Computed values

Formula & Symmetry & System & Functional & Remark & Result \\
\hline
ordered Sn$_{0.5}$Ge$_{0.5}$O$_{2}$ (100) & Pmn2$_{1}$, orthorhombic & 7.7 Å thick film & PBE & - & mean distance to the nearest neighbour 1.915 Å; distance between the film's outermost nuclei 6.744 Å; shortest distance between two atoms 1.772 Å \\
ordered Zr$_{0.25}$Ti$_{0.75}$Si$_{2}$ & C222, orthorhombic & - & PBE & - & density of states within about 0.4 eV of the Fermi level 0.356 states/eV per atom \\
ordered Cd$_{0.75}$Hg$_{0.25}$S$_{0.5}$Se$_{0.5}$ & Pmm2, orthorhombic & point defect Sb$_{S}$ (next to 2 Cd and 2 Hg), substituted fraction x = 1/8 & LDA & doubtful: it includes the strain energy of another functional's geometry & substitution energy 1.97 eV \\
AgAl & R-3m & - & PET-OMAD-S (machine-learned potential) & - & formation energy -0.10 eV/atom \\
pyrite-type gold diantimonide (001) & - & 13.3 Å thick film & MACE-MPA-0 (machine-learned potential) & - & surface energy 0.34 J/m2 \\
ordered Hf$_{0.2}$Zr$_{0.8}$N & C2/m, monoclinic & - & PBEsol & - & lattice constant a 5.557 Å; lattice constant b 3.210 Å; lattice constant c 13.26 Å \\
ordered In$_{0.25}$Ga$_{0.75}$As$_{0.5}$Sb$_{0.5}$ (11$\bar{2}$0) & P3m1, trigonal & 4.3 Å thick film & PBEsol & - & ionization energy 5.15 eV \\
AuCu3 & R-3m & - & PBEsol & - & density of states within about 0.2 eV of the Fermi level 0.303 states/eV per atom; mean Fermi velocity 10.58 10⁵ m/s \\